r2SCAN+rVV10 gives the (10-10) facet of hexagonal Au1 Ba1 Sb1 (space group P6_3/mmc) (top layer Au (out of AuSb), then Sb (out of AuSb) and 2 Ba) a displacement of surface gold atoms away from the middle of the slab of -0.49 Å.

DFT-r2SCAN predicts that the (111) facet of cubic Nb6 Sb1 Te1 (space group Pm-3) (top layer a half-occupied layer of Sb, then 3 Nb) has a displacement of surface antimony atoms away from the middle of the slab of -0.05 Å.

DFT-r2SCAN gives the (20-1) surface of Cu2TiS3 (space group C2/m) (ending in S over S and Ti) a displacement of surface sulfur atoms away from the middle of the slab of -0.03 Å.

DFT-r2SCAN predicts that the (10-11) facet of hexagonal In3 Sn3 Y10 (space group P-62m) (top layer a half-occupied layer of YIn, then Y) has a displacement of surface yttrium atoms away from the middle of the slab of -0.41 Å and a displacement of surface indium atoms away from the middle of the slab of -0.30 Å.

DFT-r2SCAN predicts that the (101) facet of orthorhombic La1 Pd1 Sn1 (space group Pnma) (top layer La, then La1 Pd1 Sn1) has a displacement of surface lanthanum atoms away from the middle of the slab of -0.18 Å.

r2SCAN+rVV10 gives the (001) facet of laurionite-type barium hydroxide iodide (top layer I, then H) a displacement of surface iodine atoms away from the middle of the slab of -0.02 Å.

r2SCAN+rVV10 gives the (10-1) facet of triclinic Cs(C2HO4)(C2H2O4)·2H2O (space group P-1) (top layer a half-occupied layer of H, then O, a half-occupied layer of H and Cs) a displacement of surface hydrogen atoms away from the middle of the slab of 0.15 Å.

r2SCAN+rVV10 gives the (10-10) facet of trigonal CaCl2·6H2O (space group P321) (top layer H, then ClH2) a displacement of surface hydrogen atoms away from the middle of the slab of -0.25 Å.

DFT-r2SCAN gives the (102) surface of famatinite Cu3SbS4 (space group I-42m) (ending in S over Cu3SbS2) a displacement of surface sulfur atoms away from the middle of the slab of -0.12 Å.

DFT-r2SCAN predicts that the (111) facet of cubic Bi2 Mg6 N1 P1 (space group Fm-3m) (top layer a half-occupied layer of P, then Bi) has a displacement of surface phosphorus atoms away from the middle of the slab of 0.22 Å.

DFT-r2SCAN gives the (10-10) facet of hexagonal Cu4 Ge2 Zr3 (space group P-62m) (top layer Zr, then Ge) a displacement of surface zirconium atoms away from the middle of the slab of -0.18 Å.

DFT-r2SCAN gives the (100) facet of tetragonal Hf2 N2 O1 (space group I4/mmm) (top layer Hf2 N2 O1, then Hf2 N2 O1) a displacement of surface hafnium atoms away from the middle of the slab of -0.10 Å, a displacement of surface nitrogen atoms away from the middle of the slab of 0.00 Å and a displacement of surface oxygen atoms away from the middle of the slab of -0.06 Å.

DFT-r2SCAN gives the (010) facet of orthorhombic Ni4 Sb1 Sn3 (space group Pmm2) (top layer a half-occupied layer of SnSb, then 2 Ni) a displacement of surface tin atoms away from the middle of the slab of -0.19 Å and a displacement of surface antimony atoms away from the middle of the slab of -0.03 Å.

DFT-r2SCAN predicts that the (10-10) facet of hexagonal Hf1 Mo1 P1 (space group P-62m) (top layer Hf, then P) has a displacement of surface hafnium atoms away from the middle of the slab of -0.19 Å.

r2SCAN+rVV10 predicts that the (0001) surface of SrMg2As2 (space group P-3m1) (ending in Mg over As) has a displacement of surface magnesium atoms away from the middle of the slab of -0.15 Å.

r2SCAN+rVV10 predicts that the (31-1) facet of monoclinic ordered Cs0.4Li0.6I (space group C2/m) (top layer Li, then Cs) has a displacement of surface lithium atoms away from the middle of the slab of -0.46 Å.